When Fm-3m CaF2(111) on R-3m YOF(01-12), fit 2 is calculated with r²SCAN+rVV10, the work of separation is 1.47 J/m², the minimum atom–atom distance between film and substrate is 2.32 Å and the interface dipole potential is -0.305 eV. When an α-Al(111)/hexagonal SrIn2P2(0001) stack is calculated with r²SCAN+rVV10 (remark: this method failed a lab check: work of separation), the work of separation is 1.49 J/m². We ran r²SCAN+rVV10 on a cubic Li2S(110)/monazite-type LaVO4(010) stack, coincidence cell 2 and found that its work of separation is 0.654 J/m², its minimum atom–atom distance between film and substrate is 1.96 Å and its interface dipole potential is 0.311 eV. We ran r²SCAN+rVV10 on a face-centered cubic Au(111)/rhombohedral GeTe(11-20) stack (remark: this method failed a lab check: work of separation) and found that its work of separation is 1.10 J/m².